1. MoSi₂ deposited by thermal ALD (MoF₆ pulse, then SiH₄ pulse, then H₂ pulse) on Mo/Si-terminated tetragonal MoSi₂(110), doses: 10 Pa for 2 s then 100 Pa for 10 s then 100 Pa for 10 s, with 5 s purges: a mean-field microkinetic model on optB88-vdW//rev-vdW-DF2 (worse than guessing on published processes) (remark: this model missed its lab check; some by-products' volatility is assumed; saturation is unsure, as dense layers rebuild the surface; self-limited growth; the amount may depend on the film's assumed reach) net Mo gain per ALD cycle at a substrate temperature of 400 °C 9.6 atoms/nm², net Si gain per ALD cycle at a substrate temperature of 400 °C 19 atoms/nm²
2. an O vacancy holding one H in amorphous Sn-Zn oxide (Sn:Zn = 1:2), charge -1, with H bonded to Sn at 1.73 Å, Sn at 2.34 Å, and 2.60 Å from the nearest O: DFT-r2SCAN (remark: a learned potential made the glass; this method's wavenumbers just missed their lab check) harmonic ν_max of H 1683 cm⁻¹, Bader net charge on hydrogen -0.37 e
3. Si(100)-(2×1), with one H on each dimer atom, reaction Si-H* + W(NtBu)2(NMe2)2 → Si-NMe2* + WH(NtBu)2(NMe2) (ligand's swap with surface hydrogen), 1.18 nm² cell: r2SCAN+rVV10 (remark: its k-points omit Γ, so the gap may be too wide) vacuum-aligned highest occupied eigenvalue of the initial slab -5.25 eV, E_LUMO of the slab vs. vacuum (before the step) -3.56 eV, post-reaction HOMO level of the slab relative to E_vac (any gaseous by-product removed) -4.89 eV
4. amorphous In-Ga oxide (In:Ga = 3:1), O atom (neighbours Ga at 1.98 Å (which has 4 O), In at 2.15 Å (5 O), In at 2.22 Å (5 O), In at 2.27 Å (5 O); 2.7 Å from the defect) at an O vacancy (charge 0; the missing O was bonded to 4 In; nearest metals In at 1.5 Å, In at 2.2 Å, In at 2.2 Å, In at 2.5 Å and In at 3.7 Å): HSE06 on r2SCAN geometries (remark: such values missed their lab check; a learned potential made the glass) electric quadrupole coupling constant C_Q of the O-17 nucleus 2.40 MHz, quadrupolar asymmetry parameter η_Q 0.14
5. gaseous GaH3(thf), name: trihydrido(tetrahydrofuran)gallium: binary-encounter-Bethe (BEB) theory on G0W0 levels//ωB97X-D3(BJ) (remark: not checked against measurements) total electron-impact ionization cross section Q_ion(100 eV) 16.2 Å², total electron-impact ionization cross section Q_ion(200 eV) 13.2 Å², total electron-impact ionization cross section Q_ion(500 eV) 8.02 Å², total electron-impact ionization cross section Q_ion(1000 eV) 4.98 Å²
6. O interstitial near the amorphous HfO₂/amorphous InGaZn₄O₇ interface, 5.1 Å from interface 2 in the amorphous InGaZn₄O₇ layer, with 2 Ga and 2 Zn nearest neighbors at charge 0 versus 2 Ga and 2 Zn at charge -2: DFT-HSE06 (remark: one site in one model; a metastable level; the defect moves or rebonds away from this site; this method missed its lab check; includes rebonding) vertical charge transition level above the VBM of amorphous InGaZn₄O₇ (charge -1 → -2) 3.50 eV, lattice relaxation energy following the vertical -1 → -2 transition 2.08 eV, mass-weighted structural difference between the equilibrium geometries in charge states -1 and -2 10.6 amu^½ Å
7. the reaction SiCl4* → SiCl3* + Cl* on Ru/Si-terminated CsCl-type RuSi(110) precovered with 14.4 Si per nm², 0.97 nm² cell: optB88-vdW//rev-vdW-DF2 (remark: not checked against measurements; the surface itself rearranges) reaction energy at infinite separation of the adsorbed species -0.88 eV
8. amorphous multicomponent oxide with In, Ga and Zn cations in a mole ratio of 2:3:1, Ga atom (bonded to 4 O; 2.76 Å from the defect) at interstitial H (charge +1; as a hydroxyl; nearest metals Ga at 2.6 Å, Ga at 2.6 Å, In at 2.7 Å, Zn at 2.8 Å and Ga at 2.8 Å): LAK on r2SCAN geometries (remark: such values missed their lab check; a learned potential made the glass; includes a lasting rearrangement of the glass) quadrupole interaction constant C_Q of the ⁷¹Ga nucleus 18.5 MHz
9. the reaction MoF6* → MoF5* + F* on Mo(110) precovered with 10.7 O per nm², 1.12 nm² cell: harmonic transition-state theory on RPBE//rev-vdW-DF2 (remark: the layer rearranges into a higher form than its reference, and a lower one may exist; an adsorbed state may be short-lived; the layer has a lower arrangement that the search missed) log10(k_f/s⁻¹) at 200 °C 8.6, log10(k_f/s⁻¹) at 300 °C 9.3, log10(k_f/s⁻¹) at 400 °C 9.8
10. Ta(111)/w-Al₀.₈₆B₀.₁₄N(0001)/Ta(111) capacitor in short circuit, 8 layers of cations, ordered alloy, minority-cation zigzag chains, bcc Ta electrode at the film's in-plane lattice constant, monodomain: HSE06 band edges on the r2SCAN+rVV10 line-up (remark: this method missed its lab check; an electrode reconstructed; an interface reacted) conduction-band offset from the electrode Fermi level (P away from the interface) 2.40 eV, φ_Bn at the interface where P points from the film into the electrode 2.04 eV, hole injection barrier at the electrode from which the polarization points away 3.45 eV, E_F − E_V at the interface that the polarisation points towards 3.82 eV
11. amorphous multicomponent oxide with In, Ga and Zn cations in a mole ratio of 1:4:1, O atom (bonded to 2 Ga and 1 Zn; 3.00 Å from the defect) at interstitial H (charge +1; as a hydroxyl; nearest metals Ga at 2.4 Å, Ga at 2.4 Å, Ga at 2.7 Å, In at 3.1 Å and Ga at 3.1 Å): DFT-r2SCAN (remark: such values missed their lab check; a learned potential made the glass) electric quadrupole coupling constant C_Q of the O-17 nucleus 5.68 MHz, quadrupolar asymmetry parameter η_Q 0.41
12. amorphous Ga₂O₃ (a-Ga₂O₃), O atom (neighbours Ga at 1.91 Å (which has 5 O), Ga at 1.92 Å (4 O), Ga at 1.96 Å (4 O); 2.16 Å from the defect) at an O vacancy (charge +2; the missing O was bonded to 3 Ga; nearest metals Ga at 1.9 Å, Ga at 2.4 Å, Ga at 2.7 Å, Ga at 3.0 Å and Ga at 3.2 Å): r2SCAN with a full core hole (remark: such values missed their lab check; a learned potential made the glass) O K-edge absorption onset shift relative to the same atom without the defect 0.33 eV, centre-of-gravity shift of the O K-edge absorption spectrum with respect to the same atom in the defect-free cell 0.03 eV